Calculated properties

## rock-salt MgS [Fm-3m], (001) surface, 15.7 Å film
PBEsol results
remark: doubtful: it includes the strain energy of another functional's geometry
surface formation energy: 0.51 J m-2